DFT results

| Crystal | Space group | Case | Theory | Remark | Result | experiment |
|---|---|---|---|---|---|---|
| BaZn2 | Imma | - | r²SCAN | - | density of states within about 0.4 eV of the Fermi level 0.631 states/eV per atom | - |
| chalcopyrite magnesium germanium diphosphide | - | Ta incorporated on the Mg sublattice (Ta(Mg)), 10% Ta-doped | r²SCAN | - | lattice constant a 5.732 Å; lattice constant c 10.75 Å; mean distance from the doped site to its 4 nearest neighbours 2.414 Å; change in volume per atom 0.067 % | - |
| In3GaAsSb3 | R3m | (11-20) face, 4.5 Å thin film | r²SCAN | - | mean distance to the nearest neighbour 2.655 Å; distance between the film's outermost nuclei 3.070 Å; shortest distance between two atoms 2.595 Å | - |
| germanium(IV) selenide | C2/m | - | PBE0 | - | calculated widest gap near the Fermi level 2.559 eV; calculated gap between filled and empty levels 2.559 eV | GeSe2 (amorphous): optical gap 2.2 eV (optical absorption) |
| PtGeTe | Pca21 | (010) face, 6.3 Å thin film | PET-MAD-S 1.6 (machine-learned potential) | - | surface energy 0.5 J/m2 | - |
| KCoCl3 | - | (10-10) film, about 12 Å thick (on the ordered crystal's own axes) | HSE | - | largest spin moment on one atom 2.669 μB | - |
| anti-K2NiF4-type K4OBr2 | - | (100) face, 10.2 Å thin film | HSEsol+SOC | - | electron affinity 1.3 eV | - |
| CsMgTlTe2 | C2/m | (010) face, 7.0 Å thin film | HSEsol | - | electron affinity 2.1 eV | - |
| Au12In3Bi | Amm2 | neutral missing Au atom (v(Au)) (site 4 of 7), supercell size: 32 atoms, reference: pure elements | r²SCAN | - | formation energy 0.2 eV | - |
| RuH | Fm-3m | (110) surface, 8.4 Å film | HSE | - | density of states within about 0.2 eV of the Fermi level 0.371 states/eV per atom | - |
| ordered InSe0.5S0.5 | - | atomically thin sheet | GGA-PBEsol | - | electron affinity 4.4 eV | - |
| rhombohedral LaAlO3 | R-3c | Ni substituting for Al, 7.14% Ni | DFT-LDA | - | net spin moment of the cell 1 μB; largest spin moment on one atom 0.719 μB | - |
| ScZr2Ni2 | P4/mbm | (100) face, 3.6 Å thin film | r²SCAN | - | mean distance to the nearest neighbour 2.484 Å; distance between the film's outermost nuclei 2.449 Å; shortest distance between two atoms 2.457 Å | - |
| Pd2Sn3 | P63/mmc | - | PET-OMat-S (machine-learned potential) | - | elastic constant C44 34.77 GPa; Poisson's ratio (Hill average) 0.379; longitudinal speed of sound in a polycrystal 3.628 km/s; transverse speed of sound in a polycrystal 1.602 km/s; elastic Debye temperature 191.6 K | - |
| 2H-YCuO2 | P63/mmc | Ti substituting for Y, 1 in 8 | r²SCAN+D3(BJ)-ATM | - | net spin moment of the cell 1 μB; largest spin moment on one atom 0.789 μB | - |
| Y5Sb3 | P63/mcm | neutral missing Y atom (v(Y)) (15-fold site), antimony-rich, 32 atoms/cell | SOGGA11 | doubtful: it includes the strain energy of another functional's geometry | formation energy 0.4 eV | - |